| Formula | Symmetry | Case | Method | Remark | Result |
|---|---|---|---|---|---|
| aqueous cleavage of the B-O bond of B(OH)F-OSi(OH)3 (a cluster model of borosilicate glass) by HO2⁻ (keeping its O-O bond) | - | 3 further explicit waters, etchant at 1 mol/L, associative path | ωB97M-V/SMD//B3LYP-D4 | this method missed its lab check | ΔE<sub>elec</sub> of the reactant complex vs. separated reactants -88.6 kJ/mol; relative electronic energy of TS1 (B–O formation and H transfer, separated reactants set to zero) -78.0 kJ/mol; E<sub>el</sub>(adduct intermediate) − E<sub>el</sub>(separated reactants) -151.6 kJ/mol; ΔE(TS2, B–O cleavage) relative to separated reactants -56.7 kJ/mol; electronic energy ΔE of the product complex referenced to the free reactants -129.9 kJ/mol |
| one Ta atom adsorbed on the Au(111) slab with an applied equibiaxial tensile strain of 3% | - | - | r2SCAN+rVV10 | a lower site may have been missed; the adatom is metastable, as it's lower once it enters or rearranges the surface | nearest-neighbor Au distance at the lowest-energy site 2.49 angstrom; perpendicular height over the clean surface's highest atom, in the most favorable site 1.40 angstrom; Bader partial charge at the energetically preferred site 1.39 e; adatom spin moment magnitude (Hirshfeld) at the preferred adsorption site 1.05 μB |
| reaction Rh(MeCp)(chd)* → Rh(cyclo[C(CH2)CHCHCHCH])(chd)* + H* on Rh(111) | - | chd: 1,3-cyclohexadiene | harmonic transition-state theory on r2SCAN+rVV10//rev-vdW-DF2 | the same calculation in rev-vdW-DF2 missed its lab check on barriers; an adsorbate's ring lies on the surface, and has nearly left its metal; the slab's lower magnetic state isn't used | log₁₀(k_−1/s⁻¹), reverse step, per site with θ = 1 for each reacting adsorbate, T = 300 °C -10.4 |
| amorphous In-Zn oxide (In:Zn = 1:2) | - | O atom (bonded to 1 In and 3 Zn at 1.95 to 2.21 Å), defect-free, quenched sample 5 | LAK on r2SCAN geometries | such values missed their lab check; a learned potential made the glass | nuclear quadrupole coupling constant C_Q of ¹⁷O -1.69 MHz |
| a-In–Ga–Zn–O with cation ratio In:Ga:Zn = 5:1:6 | - | 36 Zn atoms, defect-free, quenched sample 6 | r2SCAN with semicore states | such values missed their lab check; a learned potential made the glass | mean abs(C_Q) of Zn-67 over all sites 22.0 MHz; ⟨abs(C_Q)⟩ of ⁶⁷Zn over the 31 sites with 4 Zn–O bonds each 22.6 MHz; ⟨abs(C_Q)⟩ of ⁶⁷Zn over the 5 sites with 5 Zn–O bonds each 18.3 MHz |
| low-cristobalite SiO<sub>2</sub>(101) carrying 4.9 single (Q³) SiOH groups per 100 Å² | - | reaction In-O-H* + Zr(NMe2)4 → In-O-Zr(NMe2)3* + HNMe2 (next cycle's ligand exchange; following O-H* + InMe3 → O-InMe2* + CH4 and then O-InMe2* + H2O → O-InMe(OH)* + CH4 and then O-InMe(OH)* + H2O → O-In(OH)2* + CH4; the grafted In is bonded to one O and one OH of the surface), 1.63 nm² cell | RPBE//r2SCAN+rVV10 | not checked against measurements; the starting surface has a lower form | reactant adsorption energy (negative if bound) -0.32 eV; energy of the separated products relative to the separated reactants -0.94 eV; E<sub>rxn</sub> at the preferred site among those considered (non-interacting reactants to non-interacting products) -0.85 eV; pre-desorption reaction energy E<sub>rxn</sub> (vs. separated reactants) -1.22 eV; energy required to desorb the gaseous product 0.28 eV |
| baddeleyite-type HfO<sub>2</sub> | - | N<sub>O</sub>–Sn<sub>Hf</sub> center, charge +2, spin 1/2, on the O site with 3 Hf at a mean 2.08 Å, about C1 symmetry, nucleus: O with 3 Hf at 2.05 to 2.15 Å, 2.6 Å from the atom with the most spin | DD-PBE0 on HSE06 geometries | the sign means little, as η is near 1 | nuclear quadrupole coupling constant of ¹⁷O 0.75 MHz |
| clean InN(10-10) surface | - | reaction Ga(C2H5)3(g) → Ga(C2H5)2* + C2H5* (dissociative adsorption; Ga(C2H5)2 goes to the N atom and C2H5 to the In atom) at two top atoms that face each other across a trough (bare In and bare N), 1.61 nm² cell | r2SCAN+rVV10 | not checked against measurements | adsorption energy before reaction (negative if bound) -2.23 eV; energy change on going from the separated reactants to the product -2.44 eV |
| RuCl4* → RuCl3* + Cl* on Ru/Si-terminated RuSi(110) (CsCl-type) with 14.4 Si per nm² already adsorbed | - | simulation cell of 0.97 nm² in the surface plane | r2SCAN+rVV10//rev-vdW-DF2 | this method puts whole depositions too far uphill; the surface itself rearranges; the layer rearranges into a higher form than its reference, and a lower one may exist; an adsorbed state may be short-lived; may be bound too weakly, as this method favours another spin | reaction energy with each species adsorbed separately -1.69 eV |
| alpha-Al2O3 | R-3c | interstitial Mo, charge +2, spin 1, about S6 symmetry, nucleus: Al with 6 O at 1.79 to 2.13 Å, 2.3 Å from the atom with the most spin, mean of 2 alike | HSE06 | the isotropic part lacks core polarization | ²⁷Al isotropic hyperfine coupling constant -19.7 MHz; ²⁷Al dipolar hyperfine coupling b (A<sub>∥</sub> = a<sub>iso</sub> + 2b) 0.54 MHz |
| bare amorphous InGaZnO4 | - | C atom (in a molecule with no bond to the surface; bonded to 3 H and Si; C-Si 1.86 Å; one of 3 alike) of intact adsorbed SiMe4, coverage 0.86 per nm² | r2SCAN on r2SCAN+rVV10 geometries | one small patch, and a learned potential made the glass | net Bader charge of the carbon atom in the ground state -0.75 e; C Bader charge (core-hole state, incl. hole charge) -1.38 e; gain in QTAIM electron population of the adsorbate due to the core hole (exaggerates the charge transfer) 0.09; range of initial-state C 1s core-level shifts among like atoms (max − min) 0.14 eV |
| interstitial H in the GeO<sub>2</sub>/Ge(001) interface region | - | 0.3 Å into the amorphous GeO2 from interface 2, bonded to 1 O at charge +1, bonded to 1 Ge at charge -1, Fermi level at the VBM of Ge, against H2 molecules | HISS | one site in one model; not checked against measurements | E<sub>form</sub>(q = +1) -0.39 eV |
| clean Co(0001) | - | surface Co atom (bonded to 9 Co, and to O of the adsorbate; 0.1 Å above the adsorbate-free surface's top heavy atom; one of 3 alike) beside intact adsorbed OH, coverage 1.19 per nm² | r2SCAN ΔSCF on r2SCAN+rVV10 geometries | about the mean of a spin-split line | XPS chemical shift of Co 2p3/2 from the substrate component -0.09 eV; initial-state Co 2p3/2 chemical shift referenced to the substrate signal -0.14 eV; Co 2p3/2 final-state shift vs. the substrate line 0.05 eV |
| gas-phase ligand exchange Ti(CH3)2Cp2 + SiH2Cl2 → Ti(CH3)Cp2Cl + SiH2ClCH3 | - | - | transition-state theory with Eckart tunneling on PW6B95-D3(BJ)//ωB97X-D3(BJ) | not checked against measurements; part of the path wasn't followed, so the barrier may be higher | decadic logarithm of the reaction rate constant in cm³ per molecule per second at 100 °C in the high-pressure limit -21.5; decadic logarithm of the reaction rate constant in cm³ per molecule per second at 200 °C in the high-pressure limit -20.2; decadic logarithm of the reaction rate constant in cm³ per molecule per second at 300 °C in the high-pressure limit -19.4; decadic logarithm of the reaction rate constant in cm³ per molecule per second at 400 °C in the high-pressure limit -18.8 |
| a-InZnO (In:Zn = 1:5) | - | Zn atom (bonded to 4 O; 3.12 Å from the defect) at an O vacancy (charge +2; the missing O was bonded to 1 In and 2 Zn; nearest metals In at 2.1 Å, Zn at 2.3 Å, Zn at 2.4 Å, Zn at 3.1 Å and Zn at 3.1 Å) | LAK on r2SCAN geometries | such values missed their lab check; a learned potential made the glass | ⁶⁷Zn NMR quadrupolar coupling parameter C_Q -10.1 MHz |
| one Ni atom adsorbed on the Ti(0001) slab with an applied equibiaxial tensile strain of 3% | - | - | transition-state theory on r2SCAN+rVV10 with PBEsol's prefactor | not checked against measurements; the adatom is metastable, as it's lower once it enters or rearranges the surface | adatom hop rate per path along the easy diffusion direction at 25 °C 2e+10 s⁻¹; adatom hop rate per path along the easy diffusion direction at 100 °C 5.6e+10 s⁻¹ |